Compound; Space group; Case; Method; Computed VBM–CBM gap [eV]
In4NPAs2; R3m; ε_[1-100] = +2%, uniaxial; HSE06; 0.00